Task: estimate the r2SCAN+rVV10 result for perovskite SrTiO3 with 1 Ba for Sr in 4 formula units ((001) film at -3% biaxial strain, space group Cmm2) (remark: not checked against measurements; for one orientation of the dopants).
Answer: largest displacement of O from its ideal site 0.17 Å

Q: What does r2SCAN+rVV10 give for an anatase cell of 8 TiO2 units with 3 Ga and 3 Ta occupying Ti positions (one SQS realization, zero-stress geometry, s.g. P1) (remark: not checked against measurements)?
A: The largest displacement of O from its ideal site is 0.65 Å.

Q: What does r2SCAN+rVV10 give for a perovskite cell of 4 SrTiO3 units with 1 of its titanium atoms replaced by zirconium (biaxially strained (001) film, ε = -1%, space group P1) (remark: not checked against measurements; for one orientation of the dopants)?
A: The largest displacement of O from its ideal site is 0.41 Å.

Task: estimate the r2SCAN+rVV10 result for a perovskite cell of 8 BaZrO3 units with 2 of its barium atoms replaced by calcium (one quasi-random cell, stress-free, space group Pmm2) (remark: not checked against measurements).
Answer: largest displacement of O from its ideal site 0.50 Å

Task: estimate the r2SCAN+rVV10 result for a rutile TiO2 supercell (8 formula units) with 1 Sc and 1 P substituting for Ti atoms (minimum-energy configuration among those examined, no residual stress, sp. gr. Cm) (remark: not checked against measurements).
Answer: largest displacement of O from its ideal site 0.36 Å

Q: What does r2SCAN+rVV10 give for (Y, F) co-substituted perovskite CaTiO3 (1 Y on Ti sites and 1 F on O sites per 8 formula units) (stress-free P1 structure, lowest-energy arrangement identified) (remark: not checked against measurements)?
A: The largest displacement of O from its ideal site is 0.73 Å and the largest displacement of F from its ideal site is 0.72 Å.

Q: What does r2SCAN+rVV10 give for Ruddlesden-Popper Sr4Ti3O10 with 1 Ti replaced by Zr per 2 formula units (space group C2/m, zero stress) (remark: not checked against measurements)?
A: The largest displacement of O from its ideal site is 0.41 Å.

Q: What does r2SCAN+rVV10 give for a perovskite cell of 4 SrTiO3 units with 1 of its titanium atoms replaced by hafnium ((110) epitaxy on SrRuO3, misfit fully accommodated elastically, film symmetry P1) (remark: not checked against measurements; for one orientation of the dopants)?
A: The largest displacement of O from its ideal site is 0.34 Å.

Q: What does r2SCAN+rVV10 give for perovskite-type SrTiO3 incorporating 1 Sc on the Ti sublattice and 1 H in the interstices per 8 formula units (stress-free P1 structure, lowest-energy arrangement identified) (remark: not checked against measurements)?
A: The largest displacement of O from its ideal site is 0.49 Å, the mean bond length of H is 0.983 Å, the shortest bond of H is 0.983 Å and the effective coordination number of H is 1.

Q: What does r2SCAN+rVV10 give for Ruddlesden-Popper Sr3Ti2O7 with 2 Ti replaced by Sn per 2 formula units (lowest in energy of the arrangements tried, relaxed to σij = 0, P21/m space group) (remark: not checked against measurements)?
A: The largest displacement of O from its ideal site is 0.22 Å.

Task: estimate the r2SCAN+rVV10 result for perovskite SrTiO3 with 1 Ga for Ti and 1 interstitial H in 4 formula units (lowest arrangement found, stress-free, space group Pm) (remark: not checked against measurements).
Answer: largest displacement of O from its ideal site 0.41 Å, mean bond length of H 0.975 Å, shortest bond of H 0.975 Å and effective coordination number of H 1

Q: What does r2SCAN+rVV10 give for Ruddlesden-Popper Sr3Ti2O7 with 1 Sr replaced by Pb per 2 formula units (P1 space group, no applied stress) (remark: not checked against measurements)?
A: The largest displacement of O from its ideal site is 0.18 Å.

Task: estimate the r2SCAN+rVV10 result for perovskite SrTiO3 with 1 W for Ti and 1 Sr vacancy in 4 formula units (lowest arrangement found, stress-free, space group P1) (remark: not checked against measurements).
Answer: largest displacement of O from its ideal site 0.30 Å

Q: What does r2SCAN+rVV10 give for perovskite SrTiO3 with 1 Ta for Ti and 1 N for O in 8 formula units (lowest arrangement found, stress-free, space group P1) (remark: not checked against measurements)?
A: The largest displacement of O from its ideal site is 0.27 Å and the largest displacement of N from its ideal site is 0.04 Å.

Q: What does r2SCAN+rVV10 give for an anatase cell of 8 TiO2 units with 2 Sc and 2 Ta occupying Ti positions (lowest in energy of the arrangements tried, relaxed to σij = 0, P-1 space group) (remark: not checked against measurements)?
A: The largest displacement of O from its ideal site is 0.17 Å.

Q: What does r2SCAN+rVV10 give for a perovskite BaTiO3 supercell of 8 formula units with 2 Ba replaced by Y and another 1 Ba removed (lowest in energy of the arrangements tried, relaxed to σij = 0, P4mm space group) (remark: not checked against measurements; functionals give different forms of the perovskite cell)?
A: The largest displacement of O from its ideal site is 0.43 Å.

Task: estimate the r2SCAN+rVV10 result for an anatase cell of 8 TiO2 units with 2 Y and 1 Mo occupying Ti positions (stress-free P1 structure, lowest-energy arrangement identified) (remark: not checked against measurements; the anatase cell is partly reconstructed).
Answer: largest displacement of O from its ideal site 1.26 Å

Task: estimate the r2SCAN+rVV10 result for a perovskite SrTiO3 supercell of 4 formula units with 2 Sr replaced by Gd and another 1 Sr removed (cell relaxed to zero stress, most favorable configuration found, in space group Pm) (remark: not checked against measurements).
Answer: largest displacement of O from its ideal site 0.52 Å

Q: What does r2SCAN+rVV10 give for an anatase cell of 8 TiO2 units with 1 Nd and 1 Ta occupying Ti positions (stress-free P1 structure, lowest-energy arrangement identified) (remark: not checked against measurements)?
A: The largest displacement of O from its ideal site is 0.73 Å.

Q: What does r2SCAN+rVV10 give for a perovskite cell of 8 SrZrO3 units with 6 of its strontium atoms replaced by barium (one SQS supercell relaxed to zero stress, P21/m symmetry) (remark: not checked against measurements; its symmetry isn't settled)?
A: The largest displacement of O from its ideal site is 0.32 Å.

Q: What does r2SCAN+rVV10 give for perovskite SrTiO3 with 1 Zn for Ti and 1 O vacancy in 8 formula units (lowest arrangement found, stress-free, space group P1) (remark: not checked against measurements; its symmetry isn't settled)?
A: The largest displacement of O from its ideal site is 0.24 Å.

Q: What does r2SCAN+rVV10 give for a rutile TiO2 supercell (8 formula units) with 1 Al and 1 Ta substituting for Ti atoms (lowest-energy config. found, (110) film strained to match MoO2, s.g. Cm) (remark: not checked against measurements; for one orientation of the dopants)?
A: The largest displacement of O from its ideal site is 0.06 Å.

Q: What does r2SCAN+rVV10 give for perovskite-phase CaTiO3 with 2 niobium substituted for titanium and 1 calcium vacancy for every 8 formula units (stress-free P1 structure, lowest-energy arrangement identified) (remark: not checked against measurements)?
A: The largest displacement of O from its ideal site is 0.53 Å.

Task: estimate the r2SCAN+rVV10 result for a rutile TiO2 supercell (16 formula units) with 1 La and 1 Ta substituting for Ti atoms (stress-free P1 structure, lowest-energy arrangement identified) (remark: not checked against measurements; the rutile cell is partly reconstructed; the rutile cell can't hold a distortion that may lower it).
Answer: largest displacement of O from its ideal site 0.50 Å